formula & space group & case & method & remark & top zone-centre optical mode [1/cm] \\
\hline
Cd₃HgZn₂Te₆ & P3m1 & pressure: 1 GPa & HSE06 & without LO-TO splitting & 193 \\